Calculations on a Si atom (bonded to 2 Si at 2.39 to 2.45 Å and 1 Ge at 2.46 Å; 0.0 Å from the defect's centre; 0.1 Å into the Si0.75Ge0.25 from the Si0.75Ge0.25/SiO2 interface at the channel's upper face) at a Si dangling bond (backed by two Si and one Ge) (charge -1; 0.1 Å into the Si0.75Ge0.25 from the Si0.75Ge0.25/SiO2 interface at the channel's upper face) in a stack of HfO2/SiO2 on Si0.75Ge0.25(001) strained to Si with PBEsol ΔSCF on HSE06 geometries (remark: atoms' shifts narrowly missed their lab check; one small model of the interface; the alloy is an ordered stand-in; the frozen core made Si's shifts 12% too large in test molecules) yield a Si 2p CLS vs. the same atom with the defect absent of -1.16 eV, an initial-state Si 2p binding energy shift relative to the same atom in the defect-free structure of -0.96 eV and a final-state contribution to the Si 2p core-level shift relative to the same atom without the defect of -0.20 eV.
With rev-vdW-DF2, we obtain for a substitutional Ta atom in the top layer of W(110) (remark: this method missed its lab check on pure metals) an E_f(Ta_W) with respect to solid Ta and W of -0.66 eV and a segregation energy relative to the equivalent site 4.4 Å below the surface (negative if this site is favored) of -0.17 eV.
With PBE0-D3(BJ)//ωB97X-D3(BJ), we obtain for gaseous SeH(NEtMe) (name: (ethylmethylamido)hydridoselenium) (remark: not checked against measurements; the ion is at best metastable) an IE_ad of 7.44 eV.
With r2SCAN on r2SCAN+rVV10 geometries, we obtain for reacted SiH3Cl (split into SiH3 (on Ni) and Cl (on Al and Ni)) on clean NiAl(110) surface (coverage 1.08 per nm²) (remark: other products may be lower) a work function after adsorption of 4.72 eV.
Calculations on ZrClBr3 → ZrBr3 + Cl (gas phase) with PBE0-D3(BJ)//ωB97X-D3(BJ) (remark: not checked against measurements) yield a bond dissociation energy (BDE) at 0 K of 4.85 eV.
Calculations on a pair made of a H interstitial and Si-site C (H_{i}–C_{Si}) in β-Si3N4 (charge +1, atom: N with 1 H at 1.01 Å and 2 Si at 1.70 Å, 1.0 Å from the defect) with DFT-r2SCAN yield a N Bader charge q (ground state) of -1.99 e and a change in N Bader charge relative to the perfect crystal of 0.32 e.
With rev-vdW-DF2//r2SCAN+rVV10, we obtain for acetic acid adsorbed on hydroxylated anatase TiO2(001), with 4.7 terminal OH per nm² (coverage 0.78 per nm², intact) (remark: not checked against measurements; the real surface's reconstruction is left out) an E_ads (negative for stable adsorption) of -0.79 eV.
With ωB97M-V//ωB97X-D3(BJ), we obtain for gaseous FeH2(CO) (name: carbonyldihydridoiron) (remark: a ground state's spin is unsure) an energy change of the cation on relaxation from the neutral geometry (with rearrangement) of -2.69 eV.
Calculations on an O atom (bonded to 1 Ga and 3 Zn; 2.93 Å from the defect) at an O vacancy (charge 0; the missing O was bonded to 2 Ga and 2 Zn; nearest metals Ga at 1.5 Å, Zn at 1.8 Å, Zn at 1.9 Å, Ga at 2.4 Å and Zn at 3.5 Å) in amorphous phase of InGaZnO4 (3 K/ps quench) with DFT-r2SCAN (remark: not checked against measurements; a learned potential made the glass; with the core hole its sign may differ) yield an initial-state O 1s core-level binding energy shift relative to the O average in the defect-free film of 0.20 eV and a ΔEB(O 1s, initial state) with respect to the same site in the defect-free cell of -0.15 eV.
Calculations on monoclinic ZrO2 (averaged over directions) with r2SCAN + Boltzmann transport (3- and 4-phonon scattering) (remark: not checked against measurements; the host's anharmonic force constants fit less well than usual) yield an isotopically pure lattice thermal conductivity at 300 K of 10.9 W/(m·K).
Calculations on In on Si's site next to interstitial Fe in diamond cubic Si (space group Fd-3m) (charge 0, spin 3/2, about C2v symmetry, nucleus: In with 4 Si at 2.51 to 2.62 Å and 1 Fe at 2.74 Å, part of the defect, 2.74 Å from the atom with the most spin) with DD-PBE0 on HSE06 geometries (remark: the isotropic part lacks core polarization) yield a ¹¹⁵In isotropic hyperfine constant of -10.2 MHz and an axial component of the ¹¹⁵In hyperfine tensor, (A∥ − a_iso)/2 of 18.4 MHz.
With DFT-r2SCAN, we obtain for a pair made of Hf-site Zr and O-site C (ZrHf–CO) in monoclinic HfO2 (space group P2_1/c, No. 14) (charge +4, at a 3-fold site of O, C1 symmetry, local vibrational mode: the 3rd highest of 3) (remark: its lab check passed, but had no case like this; may lie within the host's longitudinal optical band) a Δω_harm (¹²C→¹³C at defect C) of -4.4 cm⁻¹.
Calculations on solid In2(CH2SiMe3)4(OSiMe3)2 (CH2SiMe3 has SMILES C[Si](C)(C)[CH2-]) (molecular crystal, space group P-1, 2 formula units per primitive cell) with rev-vdW-DF2 yield an average length of the In–O bonds of 2.207 angstrom, an average length of the In–C bonds of 2.173 angstrom, a shortest intermolecular H···H distance of 2.15 angstrom, a smallest intermolecular C–H separation of 2.79 angstrom and a smallest intermolecular Si–H separation of 3.36 angstrom.
Calculations on an O atom (bonded to 4 Zn; 3.13 Å from the defect) at an O vacancy (charge +2; the missing O was bonded to 4 Zn; nearest metals Zn at 1.9 Å, Zn at 2.0 Å, Zn at 2.1 Å, Zn at 2.5 Å and Zn at 2.9 Å) in amorphous InZnO_x (In/Zn = 1/5) with DFT-r2SCAN (remark: not checked against measurements; a learned potential made the glass; without the cell's charged background, about 0.2 eV higher per unit of positive charge; with the core hole its sign may differ) yield an initial-state O 1s core-level binding energy shift relative to the O average in the defect-free film of 0.20 eV and a ΔEB(O 1s, initial state) with respect to the same site in the defect-free cell of 0.10 eV.
With r2SCAN+rVV10, we obtain for the reaction O-H* + Ru(EtCp)2 → O-Ru(EtCp)* + EtCpH (Ru(EtCp)2 = bis(ethylcyclopentadienyl)ruthenium) at a full inhibitor layer of aniline (bound by aniline + OH* → C6H6N* + H2O; 3.9 per nm²), less one molecule per cell, on a-Ta2O5 with an OH site density of 4.7 sites/nm² (1.27 nm² cell) (remark: not checked against measurements; crowded by its periodic images; from a constrained structure, not a true saddle; one patch of a glass that a learned potential made; the slab has a lower form) an activation barrier from the adsorbed state of 1.10 eV.
Calculations on an O vacancy with added 2 F near the interface of amorphous HfO2 on amorphous InGa3Zn2O8 (2.5 Å into the amorphous InGa3Zn2O8 from interface 1) with DFT-r2SCAN (remark: one site in one model; includes a wider rearrangement of the stack; a lower structure may be missing; not checked against measurements) yield a binding energy against dissociation into 2 free F atoms (positive = bound), at EF = EV of amorphous InGa3Zn2O8 of 5.43 eV, a binding energy of 2 F relative to free atoms (positive = bound), with the Fermi level at midgap of amorphous InGa3Zn2O8 of 7.14 eV and an Eb relative to 2 free F atoms (positive if bound), EF at the CBM of a-InGa3Zn2O8 of 8.85 eV.